{"compound": "CoZnGa₄", "space_group": "Ibam, #72", "method": "r2SCAN", "unscreened plasma energy of free electrons [eV]": 3.62, "least unscreened plasma energy over polarisations [eV]": 3.27, "lowest plasmon [eV]": 14.26, "sunlight absorbed by an opaque piece [%]": 40, "daylight through a 10 nm film [%]": 18, "width of hyperbolic range [eV]": 0.00}
{"compound": "Bi₃Se₄", "space_group": "C2/m, #12", "method": "r2SCAN+rVV10", "unscreened plasma energy of free electrons [eV]": 2.80, "least unscreened plasma energy over polarisations [eV]": 1.45, "lowest plasmon [eV]": 16.14, "sunlight absorbed by an opaque piece [%]": 55, "daylight through a 10 nm film [%]": 22, "width of hyperbolic range [eV]": 0.14}
{"compound": "PrOsPO", "space_group": "P4/nmm, #129", "method": "r2SCAN", "unscreened plasma energy of free electrons [eV]": 2.99, "least unscreened plasma energy over polarisations [eV]": 0.37, "lowest plasmon [eV]": 16.51, "sunlight absorbed by an opaque piece [%]": 63, "daylight through a 10 nm film [%]": 32, "width of hyperbolic range [eV]": 0.44}
{"compound": "BaGaSi", "space_group": "P6₃/mmc, #194", "method": "r2SCAN", "unscreened plasma energy of free electrons [eV]": 3.45, "least unscreened plasma energy over polarisations [eV]": 2.23, "lowest plasmon [eV]": 11.34, "sunlight absorbed by an opaque piece [%]": 59, "daylight through a 10 nm film [%]": 30, "width of hyperbolic range [eV]": 0.20}
{"compound": "Au₅ZnIn", "space_group": "Cmcm, #63", "method": "r2SCAN", "unscreened plasma energy of free electrons [eV]": 7.00, "least unscreened plasma energy over polarisations [eV]": 6.72, "plasmonic quality −ε1/ε2 at 633 nm": 0.96, "sunlight absorbed by an opaque piece [%]": 25, "daylight through a 10 nm film [%]": 25, "width of hyperbolic range [eV]": 0.00}
{"compound": "TaAgAu2", "space_group": "R3m", "method": "r2SCAN", "unscreened plasma energy of free electrons [eV]": 5.69, "least unscreened plasma energy over polarisations [eV]": 5.03, "lowest plasmon [eV]": 11.68, "plasmonic quality −ε1/ε2 at 633 nm": 0.81, "sunlight absorbed by an opaque piece [%]": 32, "daylight through a 10 nm film [%]": 26}
{"compound": "ScAg4Sn", "space_group": "P6/mmm", "method": "r2SCAN", "unscreened plasma energy of free electrons [eV]": 4.49, "least unscreened plasma energy over polarisations [eV]": 4.03, "lowest plasmon [eV]": 9.81, "plasmonic quality −ε1/ε2 at 633 nm": 0.46, "sunlight absorbed by an opaque piece [%]": 37, "daylight through a 10 nm film [%]": 28}
{"compound": "Cr₂MnAl", "space_group": "Immm, #71", "method": "r2SCAN", "unscreened plasma energy of free electrons [eV]": 2.58, "least unscreened plasma energy over polarisations [eV]": 2.26, "lowest plasmon [eV]": 16.26, "sunlight absorbed by an opaque piece [%]": 49, "daylight through a 10 nm film [%]": 24, "width of hyperbolic range [eV]": 0.00}
{"compound": "Ta₄Nb₃", "space_group": "R3̄m, #166", "method": "r2SCAN", "unscreened plasma energy of free electrons [eV]": 7.89, "plasmonic quality −ε1/ε2 at 633 nm": 0.25, "sunlight absorbed by an opaque piece [%]": 32, "daylight through a 10 nm film [%]": 34, "mean interband ε2 from 800 to 2500 nm": 9.5}
{"compound": "Y8P3SeS4", "space_group": "R-3m", "method": "r2SCAN", "unscreened plasma energy of free electrons [eV]": 4.34, "least unscreened plasma energy over polarisations [eV]": 4.28, "lowest plasmon [eV]": 2.08, "width of clear window above plasmon [eV]": 0.26, "plasmonic quality −ε1/ε2 at 633 nm": 1.0, "sunlight absorbed by an opaque piece [%]": 42}
{"compound": "InGa₂Bi₂", "space_group": "P4/mbm, #127", "method": "r2SCAN+rVV10", "unscreened plasma energy of free electrons [eV]": 6.05, "least unscreened plasma energy over polarisations [eV]": 5.05, "lowest plasmon [eV]": 13.37, "plasmonic quality −ε1/ε2 at 633 nm": 1.0, "sunlight absorbed by an opaque piece [%]": 18, "daylight through a 10 nm film [%]": 9}
{"compound": "CeNiSnH", "space_group": "Pnma, #62", "method": "r2SCAN", "unscreened plasma energy of free electrons [eV]": 1.79, "least unscreened plasma energy over polarisations [eV]": 1.54, "lowest plasmon [eV]": 13.86, "sunlight absorbed by an opaque piece [%]": 50, "daylight through a 10 nm film [%]": 29, "width of hyperbolic range [eV]": 0.00}
{"compound": "ScZrIr", "space_group": "Pnma, #62", "method": "r2SCAN", "unscreened plasma energy of free electrons [eV]": 2.84, "least unscreened plasma energy over polarisations [eV]": 2.28, "lowest plasmon [eV]": 13.70, "sunlight absorbed by an opaque piece [%]": 50, "daylight through a 10 nm film [%]": 28, "width of hyperbolic range [eV]": 0.00}
{"compound": "HfZr₆Zn₂", "space_group": "P1̄, #2", "method": "r2SCAN", "unscreened plasma energy of free electrons [eV]": 2.50, "least unscreened plasma energy over polarisations [eV]": 2.29, "lowest plasmon [eV]": 16.20, "plasmonic quality −ε1/ε2 at 633 nm": 0.26, "sunlight absorbed by an opaque piece [%]": 36, "daylight through a 10 nm film [%]": 21}
{"compound": "Ag₃InGa₃", "space_group": "P6₃/mmc, #194", "method": "r2SCAN", "unscreened plasma energy of free electrons [eV]": 6.63, "least unscreened plasma energy over polarisations [eV]": 6.01, "lowest plasmon [eV]": 10.13, "plasmonic quality −ε1/ε2 at 633 nm": 1.8, "sunlight absorbed by an opaque piece [%]": 15, "daylight through a 10 nm film [%]": 20}
{"compound": "BiZrS₂", "space_group": "C2/c, #15", "method": "r2SCAN", "unscreened plasma energy of free electrons [eV]": 5.00, "least unscreened plasma energy over polarisations [eV]": 4.05, "lowest plasmon [eV]": 8.28, "plasmonic quality −ε1/ε2 at 633 nm": 0.12, "sunlight absorbed by an opaque piece [%]": 45, "daylight through a 10 nm film [%]": 52}
{"compound": "Y4Ni4Ga", "space_group": "C2/m", "method": "r2SCAN", "unscreened plasma energy of free electrons [eV]": 3.27, "least unscreened plasma energy over polarisations [eV]": 2.58, "lowest plasmon [eV]": 13.69, "plasmonic quality −ε1/ε2 at 633 nm": 0.17, "sunlight absorbed by an opaque piece [%]": 39, "daylight through a 10 nm film [%]": 26}
{"compound": "Cu₃TiTe₃Se", "space_group": "R3m, #160", "method": "r2SCAN+rVV10", "unscreened plasma energy of free electrons [eV]": 2.16, "least unscreened plasma energy over polarisations [eV]": 1.93, "sunlight absorbed by an opaque piece [%]": 68, "daylight through a 10 nm film [%]": 37, "mean interband ε2 from 800 to 2500 nm": 3.9}
{"compound": "La₂Cu₃Si₅", "space_group": "Ibam, #72", "method": "r2SCAN", "unscreened plasma energy of free electrons [eV]": 4.05, "least unscreened plasma energy over polarisations [eV]": 2.70, "lowest plasmon [eV]": 15.21, "plasmonic quality −ε1/ε2 at 633 nm": 0.02, "sunlight absorbed by an opaque piece [%]": 40, "daylight through a 10 nm film [%]": 19}
{"compound": "SmNiGa", "space_group": "Pnma, #62", "method": "r2SCAN", "unscreened plasma energy of free electrons [eV]": 3.14, "least unscreened plasma energy over polarisations [eV]": 2.89, "lowest plasmon [eV]": 13.98, "plasmonic quality −ε1/ε2 at 633 nm": 0.03, "sunlight absorbed by an opaque piece [%]": 41, "daylight through a 10 nm film [%]": 27}
{"compound": "Zr3C2", "space_group": "Fddd", "method": "r2SCAN", "unscreened plasma energy of free electrons [eV]": 2.68, "least unscreened plasma energy over polarisations [eV]": 2.27, "lowest plasmon [eV]": 16.60, "sunlight absorbed by an opaque piece [%]": 51, "daylight through a 10 nm film [%]": 35, "width of hyperbolic range [eV]": 0.00}
{"compound": "Mg₂Pd₅InSi₂", "space_group": "P4/mbm, #127", "method": "r2SCAN", "unscreened plasma energy of free electrons [eV]": 4.11, "least unscreened plasma energy over polarisations [eV]": 3.39, "lowest plasmon [eV]": 17.08, "plasmonic quality −ε1/ε2 at 633 nm": 0.25, "sunlight absorbed by an opaque piece [%]": 36, "daylight through a 10 nm film [%]": 32}
{"compound": "Sr₃Pt₇In₂", "space_group": "R3̄m, #166", "method": "r2SCAN", "unscreened plasma energy of free electrons [eV]": 3.30, "least unscreened plasma energy over polarisations [eV]": 2.92, "lowest plasmon [eV]": 11.46, "plasmonic quality −ε1/ε2 at 633 nm": 0.30, "sunlight absorbed by an opaque piece [%]": 38, "daylight through a 10 nm film [%]": 25}
{"compound": "NbW7", "space_group": "P4/mmm", "method": "r2SCAN", "unscreened plasma energy of free electrons [eV]": 6.38, "plasmonic quality −ε1/ε2 at 633 nm": 0.02, "sunlight absorbed by an opaque piece [%]": 37, "daylight through a 10 nm film [%]": 19, "mean interband ε2 from 800 to 2500 nm": 27}